Calculated properties

formula  symmetry  functional  electronic density of states near the Fermi level (within about 0.2 eV) [states/eV per atom]
Pt2Zn4AlSi  P-6m2  GGA-PBEsol  0.160
IrAg7  Fm-3m, no. 225  GGA-PBEsol  0.419